MS2 predicts that tetragonal YCo2BGe [I4mm] (remark: doubtful: it includes the strain energy of another functional's geometry) has a formation energy of -0.54 eV atom⁻¹. DFT-PBEsol gives CdMg3TeSSe2 [Amm2] a formation energy of -1.00 eV atom⁻¹.